{"formula": "GaN", "case": "interstitial Mg (Mgᵢ), charge +2", "xc": "DFT-r2SCAN", "interatomic distance r between Mg and its 4th–6th closest Ga atoms [Å]": 2.59, "k_stretch(Mg–Ga) for the 4th–6th nearest Ga [eV/Å²]": 4.9}